Simulation summary

| formula | case | functional | remark | quadrupole coupling C_Q of ²H [MHz] | field-gradient asymmetry η |
|---|---|---|---|---|---|
| melt-quenched amorphous InGaZnO4 (quench rate 3 K/ps) | H atom (neighbours Zn at 1.78 Å (which has 3 O), In at 1.93 Å (5 O), Zn at 2.16 Å (4 O); nearest O at 2.55 and 2.56 Å) at an O vacancy holding one H (charge -1; as H on metal; the missing O was bonded to 2 In, 1 Ga and 1 Zn; nearest metals Zn at 1.7 Å, Ga at 1.7 Å, In at 2.0 Å, In at 2.3 Å and Zn at 3.2 Å) | LAK on r2SCAN geometries | such values missed their lab check, which had only other elements; a learned potential made the glass; it may ionize in a larger cell; metals trap two of the electrons, and in HSE06 such forms are almost never as stable as charge +1 | 0.054 | 0.24 |